## V3Mo2Ru (P4/mmm), (110) surface, 6.4 Å film
r²SCAN results
N(E) within ~0.2 eV of EF: 1.048 states/eV per atom

## Hf1 P2 Sb2 Zr3 (P3m1)
AM05 results
N(E) within ~0.2 eV of EF: 0.230 states/eV per atom